Simulation summary

MgZnSn<sub>2</sub>O<sub>6</sub> [R3] / HSE06 / formation energy -1.85 eV atom⁻¹
defect chalcopyrite cadmium gallium telluride / an optimally tuned hybrid with spin-orbit coupling / theoretical energy gap 1.92 eV
Ba<sub>2</sub>GaSbO<sub>6</sub> [Fm-3m] / r2SCAN / mass per unit volume 7.13 g/cm^3 / atomisation energy per atom 5.07 eV atom⁻¹
Na2MgSi [P63/mmc] / r2SCAN with independent particles and r2SCAN's gap, where absorption reaches 1 per μm (remark: by direct transitions alone, 0.51 eV above the indirect gap) / threshold energy hν for an absorption coefficient of 1 per micron 0.73 eV